Within DFT-PBEsol, the (001) AlGa$_{2}$Sr surface in Pnma (11.4 Å film) (remark: doubtful) is found to have a near-Fermi-level density of states (DOS, window half-width ≈ 0.2 eV) of 0.422 states/eV per atom.
Within DFT (LDA), the (110) B2 CuBe surface (15.1 Å film) is found to have a near-Fermi-level density of states (DOS, window half-width ≈ 0.2 eV) of 0.295 states/eV per atom.
Within r2SCAN+SOC, the (001) Rh$_{4}$Ir$_{5}$ surface in I4/mmm (7.6 Å film) is found to have a near-Fermi-level density of states (DOS, window half-width ≈ 0.2 eV) of 1.461 states/eV per atom.
Within r2SCAN+SOC, the (110) AlWTa$_{2}$ surface in P4/mmm (7.0 Å film) is found to have a near-Fermi-level density of states (DOS, window half-width ≈ 0.2 eV) of 0.717 states/eV per atom.
Within DFT-r2SCAN, the (100) Ru$_{2}$YbSi$_{2}$ surface in I4/mmm (6.2 Å film) (remark: doubtful) is found to have a near-Fermi-level density of states (DOS, window half-width ≈ 0.2 eV) of 1.963 states/eV per atom.
the (100) ordered Ta$_{0.875}$Nb$_{0.125}$ surface in I4/mmm (11.6 Å film) was studied in DFT-PBEsol, where its near-Fermi-level density of states (DOS, window half-width ≈ 0.2 eV) equals 1.370 states/eV per atom.
Within DFT-r2SCAN, the (001) surface of Nb in Cccm (4.8 Å film) is found to have a near-Fermi-level density of states (DOS, window half-width ≈ 0.2 eV) of 1.345 states/eV per atom.
the (100) AlZn surface in P4/nmm (4.2 Å film) was studied in DFT-PBEsol, where its near-Fermi-level density of states (DOS, window half-width ≈ 0.2 eV) equals 0.503 states/eV per atom.
Within DFT-r2SCAN, the (110) surface of AuSb in Fm-3m (8.0 Å film) (remark: doubtful) is found to have a near-Fermi-level density of states (DOS, window half-width ≈ 0.2 eV) of 0.504 states/eV per atom.
Within HISS, the (001) Ga$_{2}$La$_{3}$Ge$_{4}$ surface in C2/m (8.5 Å film) is found to have a near-Fermi-level density of states (DOS, window half-width ≈ 0.2 eV) of 0.356 states/eV per atom.
Within mTASK, the (110) surface of TiPtCuAl in F-43m (4.3 Å film) is found to have a near-Fermi-level density of states (DOS, window half-width ≈ 0.2 eV) of 0.539 states/eV per atom.
Within DFT-r2SCAN, the (11$\bar{2}$0) ZnAg$_{2}$La surface in R$\bar{3}$m (4.6 Å film) is found to have a near-Fermi-level density of states (DOS, window half-width ≈ 0.2 eV) of 0.924 states/eV per atom.